Calculated properties

We ran r2SCAN on an O atom (bonded to 1 In and 2 Ga; 3.27 Å from the defect) at interstitial H (charge +1; as a hydroxyl; nearest metals Ga at 2.5 Å, Ga at 2.5 Å, Ga at 2.7 Å, Ga at 3.3 Å and Ga at 3.5 Å) in amorphous In-Ga oxide (In:Ga = 1:2) (remark: not checked against measurements; a learned potential made the glass; without the cell's charged background, about 0.2 eV higher per unit of positive charge; with the core hole its sign may differ) and found that its initial-state O 1s binding-energy shift (relative to its element's mean in the defect-free film) is -0.09 eV and its initial-state O 1s binding-energy shift (relative to the same atom without the defect) is 0.11 eV.
We ran a mean-field microkinetic model on optB88-vdW//rev-vdW-DF2 (worse than guessing on published processes) on the TiI4/purge/Si2H6/purge sequence for thermal ALD of TiSi2 on Si-terminated C49-TiSi2(021) (cell with a < c < b) (doses: 10 Pa for 2 s then 100 Pa for 10 s, with 5 s purges) (remark: this model missed its lab check; some by-products' volatility is assumed) and found that its lowest temperature of the ALD window (scanned from 50 to 400 °C) is 225 °C and its highest temperature of the ALD window (scanned from 50 to 400 °C) is 400 °C.
When a free pair of neutral hydrogen and nitrogen atoms (head-on impact, CM-frame energies, lowest electronic state obtained) is calculated with scalar-relativistic CCSD(T) (remark: not checked against measurements), the distance of closest approach (at 1 eV) is 0.711 Å, the distance of closest approach (at 3 eV) is 0.668 Å, the distance of closest approach (at 10 eV) is 0.575 Å, the distance of closest approach (at 30 eV) is 0.4499 Å, the distance of closest approach (at 100 eV) is 0.2934 Å and the distance of closest approach (at 300 eV) is 0.1627 Å.
When gallium-site arsenic (AsGa) in GaN (charge +1, spin 1/2, about C3v symmetry, nucleus: Ga with 4 N at 1.93 to 2.01 Å, 3.86 Å from the atom with the most spin, mean of 6 alike) is calculated with r2SCAN on HSE06 geometries (remark: this charge is never the stable one), the quadrupole coupling eQVzz/h of ⁶⁹Ga is 17.9 MHz and the net spin on the atom (in its Voronoi cell) is 0.000 electrons.